Calculated properties

Q: What does r2SCAN+rVV10 give for AgScSnSe$_{4}$ (Imma)?
A: The electrons per atom (filled shells, Se 4p) is 4.7 and the band centre from the Fermi level (filled shells, Se 4p) is -2.54 eV.

Task: estimate the DFT-r2SCAN result for NbRh$_{3}$Ga$_{2}$ (P4/mmm).
Answer: quadrupole coupling size (Ga) 6.29 MHz and highest NQR line (Ga) 3.15 MHz

Q: What does DFT-r2SCAN give for NiIr$_{3}$B$_{3}$ (R$\bar{3}$)?
A: The field gradient Vzz (Ni) is -0.94 ×10²¹ V/m², the field gradient's asymmetry (Ni) is 0.00, the quadrupole coupling size (Ni) is 3.69 MHz, the highest NQR line (Ni) is 1.84 MHz, the field gradient Vzz (B) is 0.69 ×10²¹ V/m² and the field gradient's asymmetry (B) is 0.42.

Q: What does DFT-r2SCAN give for La$_{2}$Co$_{2}$Ga (Immm)?
A: The bulk modulus is 57 GPa.

Task: estimate the DFT-r2SCAN result for La2CrN3 (C2/c).
Answer: electrons per atom (filled shells, N 2p) 4.0 and band centre from the Fermi level (filled shells, N 2p) -3.73 eV

Q: What does DFT-r2SCAN give for Sc$_{4}$BiP$_{2}$ (Cmcm)?
A: The volume is 21.8 Å³ per atom.

Q: What does DFT-r2SCAN give for Mg$_{3}$Cu (Pnma)?
A: The formation energy is -0.04 eV per atom.

Q: What does r2SCAN+rVV10 give for Sr$_{5}$As$_{2}$OSe (Cmc2$_{1}$)?
A: The nearest neighbours (Sr–O) is 2.32 Å, the nearest neighbours (Sr–Se) is 3.01 Å and the nearest neighbours (Sr–As) is 3.17 Å.

Task: estimate the DFT-r2SCAN result for Rb$_{3}$InP$_{2}$ (P$\bar{1}$).
Answer: r2SCAN gap without the coupling 0.88 eV

Task: estimate the DFT-r2SCAN result for HfTaCu$_{2}$Si$_{4}$ (P4mm).
Answer: states at Fermi level with spin-orbit coupling 0.15 per eV per atom and cohesive energy with spin-orbit coupling 5.41 eV/atom

Q: What does DFT-r2SCAN give for TiNi$_{5}$Zn$_{2}$ (I4/mmm)?
A: The permittivity at 633 nm (ε1) is -5.0 and the permittivity at 633 nm (ε2) is 36.

Task: estimate the DFT-r2SCAN result for Gd5Ge3C (P63/mcm).
Answer: formation energy -0.77 eV per atom

Task: estimate the DFT-HSE06 result for CaOsO$_{4}$ (Cmcm).
Answer: calculated band gap with spin-orbit coupling 0.00 eV

Q: What does DFT-HSE06 give for UOBr4 (I4/m)?
A: The calculated least direct gap is 2.35 eV, the calculated band gap with spin-orbit coupling is 1.93 eV and the calculated least direct gap with spin-orbit coupling is 2.12 eV.

Q: What does DFT-r2SCAN give for Hf$_{2}$TiPd$_{4}$As$_{4}$ (Pm)?
A: The states at Fermi level with spin-orbit coupling is 0.09 per eV per atom.

Task: estimate the r2SCAN+rVV10 result for BaLaCl$_{4}$ (C2/c).
Answer: field gradient Vzz (Ba) 5.83 ×10²¹ V/m², field gradient's asymmetry (Ba) 0.32, quadrupole coupling size (Ba) 33.3 MHz, highest NQR line (Ba) 16.9 MHz, field gradient Vzz (La) -7.81 ×10²¹ V/m² and field gradient's asymmetry (La) 0.25